formula  symmetry  case  functional  remark  net magnetic moment of the simulation cell (spin only) [μ_B]  maximum local spin moment [μ_B]
In3As2Sb  I-4m2  point defect Sn_Sb, substituted fraction x = 1/5  r2SCAN+D3(BJ)  doubtful  0.240  0.055
WTi3O8  Cmmm  neutral point defect V_O (site 2 of 3), supercell of 24 atoms  PBE  -  3.313  0.351
ordered AlTe0.5Se0.5  R3m  neutral point defect Li_i, supercell of 28 atoms  PBE+D3(BJ)  doubtful: the moment doesn't fit the electron count, so bands are partly filled on this k-mesh  0.778  0.013
ZnCr2O4  I41/amd  neutral point defect V_O, supercell of 28 atoms  PBE  -  0.001  2.791
ordered Ge0.75Si0.25O2  P2/m  point defect N_O (site 3 of 4), x_N = 12.5%  r2SCAN+D3(BJ)  -  1  0.323
ordered KSn0.5Ge0.5Sb  P3m1  point defect In_Sn (site 1 of 2), substituted fraction x = 1/8  PBEsol  doubtful  0.269  0.009
naquite (FeSi)  -  point defect As_Si, substituted fraction x = 1/16  r2SCAN  doubtful: the moment doesn't fit the electron count, so bands are partly filled on this k-mesh  15.51  1.741
clinopyroxene CaMgSi2O6  -  point defect Cu_Mg, substituted fraction x = 1/4  PBEsol  -  1  0.658